Calculated properties

compound; system; functional; remark; result
ML WSe₂; one impact of a neutral 25 eV Ar atom, at normal incidence, aiming point 0.1 Å from the highest-lying W atom, impact line 1.84 Å from a top Se and 1.87 Å from another top Se, slab temperature 0 K, depths taken below the host's highest atom, negative above it; r2SCAN molecular dynamics; one trajectory, not a mean; "instantaneous slab kinetic energy (t = 1.2 fs) 0.00 eV; instantaneous slab kinetic energy (t = 7.1 fs) 0.00 eV; instantaneous slab kinetic energy (t = 13.1 fs) 0.00 eV; instantaneous slab kinetic energy (t = 19.2 fs) 0.06 eV; instantaneous slab kinetic energy (t = 26.4 fs) 0.76 eV; instantaneous slab kinetic energy (t = 42.9 fs) 7.78 eV"
rearranged amorphous Si₃N₄ with NH₂ and NH groups; one impact of a neutral 5 eV O atom, perpendicular impact on a slab at 0 K, lateral offsets of 1.12 Å from N lying 4.2 Å below the uppermost host atom and 0.41 Å from Si lying 5.2 Å below it, depth negative above that atom; r2SCAN molecular dynamics; "the total energy wasn't well conserved; one trajectory, not a mean; a learned potential made the glass"; "instantaneous slab kinetic energy (t = 1.2 fs) 0.00 eV; instantaneous slab kinetic energy (t = 9.2 fs) 0.00 eV; instantaneous slab kinetic energy (t = 17.2 fs) 0.01 eV; instantaneous slab kinetic energy (t = 25.2 fs) 0.02 eV; instantaneous slab kinetic energy (t = 33.1 fs) 0.03 eV; instantaneous slab kinetic energy (t = 41 fs) 0.10 eV"
freestanding monolayer h-BN; one impact of a neutral 5 eV F atom, perpendicular incidence, target point 0.1 Å from the highest B, line 0.10 Å from the top B atom and 1.38 Å from the top N atom, substrate at 0 K, depth zero at the host's highest atom and negative above it; r2SCAN molecular dynamics; one trajectory, not a mean; "instantaneous slab kinetic energy (t = 1.2 fs) 0.00 eV; instantaneous slab kinetic energy (t = 9.7 fs) 0.02 eV; instantaneous slab kinetic energy (t = 18 fs) 0.17 eV; instantaneous slab kinetic energy (t = 26.5 fs) 0.91 eV; instantaneous slab kinetic energy (t = 32.4 fs) 4.12 eV; instantaneous slab kinetic energy (t = 54.7 fs) 2.29 eV"
amorphous SiO2 with 4.1 Si-CH3 per nm²; one impact of a neutral 35 eV Ar atom, incident along the normal, aimed at a point 0.1 Å from the middle of the widest gap between the top atoms, on a line that passes 1.83 Å from O 1.7 Å below the top and 1.53 Å from O 2.5 Å below the top, slab at 0 K, depths below the host's highest atom, negative above it; r2SCAN molecular dynamics; "the total energy wasn't well conserved; one trajectory, not a mean; a learned potential made the glass"; "instantaneous slab kinetic energy (t = 31.8 fs) 3.07 eV; instantaneous slab kinetic energy (t = 37.8 fs) 7.79 eV; instantaneous slab kinetic energy (t = 135.5 fs) 11.80 eV; instantaneous slab kinetic energy (t = 299 fs) 11.54 eV; instantaneous slab kinetic energy (t = 456.5 fs) 7.64 eV; instantaneous slab kinetic energy (t = 665 fs) 5.63 eV"
adsorbate-free Mo(110); one impact of a neutral 25 eV Xe atom, perpendicular impact on a slab at 0 K, lateral offsets of 0.87 Å from an uppermost Mo and 0.84 Å from Mo lying 2.1 Å below the top, depth positive below the highest host atom; r2SCAN molecular dynamics; one trajectory, not a mean; instantaneous slab kinetic energy (t = 463.6 fs) 5.15 eV
adsorbate-free MgO(100); one impact of a neutral 50 eV Ar atom, normally incident, impact parameters 1.09 Å (O, at the top) and 1.11 Å (Mg, at the top), 0 K, depth zero at the highest host atom, positive inward, negative outward; r2SCAN molecular dynamics; "the total energy wasn't well conserved; one trajectory, not a mean"; "instantaneous slab kinetic energy (t = 0.8 fs) 0.00 eV; instantaneous slab kinetic energy (t = 5 fs) 0.00 eV; instantaneous slab kinetic energy (t = 9.2 fs) 0.00 eV; instantaneous slab kinetic energy (t = 13.4 fs) 0.02 eV; instantaneous slab kinetic energy (t = 17.8 fs) 0.79 eV; instantaneous slab kinetic energy (t = 21.9 fs) 8.20 eV"
initially bare Si(100), with buckled dimers (p(2×2)), after adding 10.2 Cl per nm²; one impact of a neutral 50 eV Ar atom, incident along the normal, aimed at a point 0.1 Å from the middle of the widest gap between the top atoms, on a line that passes 0.29 Å from Cl 1.1 Å below the top and 0.60 Å from Si 3.0 Å below the top, slab at 0 K, depths below the host's highest atom, negative above it; r2SCAN molecular dynamics; one trajectory, not a mean; "instantaneous slab kinetic energy (t = 416.3 fs) 8.82 eV; instantaneous slab kinetic energy (t = 500.3 fs) 6.67 eV"
clean amorphous Al₂O₃ surface; one impact of a neutral 15 eV Ar atom, along the surface normal, targeted 0.1 Å off the highest Al atom, path 0.10 Å from Al (0.5 Å below the top) and 1.69 Å from O (at the top), 0 K slab, depth zero at the host's highest atom, positive downward; r2SCAN molecular dynamics; "the total energy wasn't well conserved; one trajectory, not a mean; a learned potential made the glass"; "instantaneous slab kinetic energy (t = 1.3 fs) 0.00 eV; instantaneous slab kinetic energy (t = 8.9 fs) 0.00 eV; instantaneous slab kinetic energy (t = 16.6 fs) 0.01 eV; instantaneous slab kinetic energy (t = 24.4 fs) 0.10 eV; instantaneous slab kinetic energy (t = 31.7 fs) 2.91 eV; instantaneous slab kinetic energy (t = 41 fs) 9.86 eV"
adsorbate-free W(100); one impact of a neutral 25 eV He atom, perpendicular impact on a slab at 0 K, lateral offsets of 1.63 Å from an uppermost W and 1.06 Å from W lying 1.5 Å below the top, depth positive below the highest host atom; r2SCAN molecular dynamics; one trajectory, not a mean; "instantaneous slab kinetic energy (t = 0.4 fs) 0.00 eV; instantaneous slab kinetic energy (t = 2.3 fs) 0.00 eV; instantaneous slab kinetic energy (t = 4.1 fs) 0.00 eV; instantaneous slab kinetic energy (t = 6 fs) 0.00 eV; instantaneous slab kinetic energy (t = 8 fs) 0.00 eV; instantaneous slab kinetic energy (t = 10 fs) 0.01 eV"
surface-fluorinated monoclinic HfO₂(-111) (F areal density 18.3 nm⁻²); one impact of a neutral 75 eV Ar atom, incidence: normal, impact parameters: 1.14 Å (F, 1.0 Å above origin) and 1.30 Å (Hf, 0.5 Å below origin), slab temperature: 0 K, depth origin: topmost host atom, positive downward; r2SCAN molecular dynamics; one trajectory, not a mean; "instantaneous slab kinetic energy (t = 0.7 fs) 0.00 eV; instantaneous slab kinetic energy (t = 4.1 fs) 0.00 eV; instantaneous slab kinetic energy (t = 7.5 fs) 0.01 eV; instantaneous slab kinetic energy (t = 11 fs) 0.60 eV; instantaneous slab kinetic energy (t = 14.7 fs) 5.95 eV; instantaneous slab kinetic energy (t = 18.8 fs) 12.09 eV"
adsorbate-free Ru(0001); one impact of a neutral 25 eV Ar atom, perpendicular impact on a slab at 0 K, lateral offsets of 0.77 Å from an uppermost Ru and 1.30 Å from Ru lying 2.0 Å below the top, depth positive below the highest host atom; r2SCAN molecular dynamics; one trajectory, not a mean; "instantaneous slab kinetic energy (t = 147.8 fs) 4.52 eV; instantaneous slab kinetic energy (t = 273.8 fs) 5.00 eV"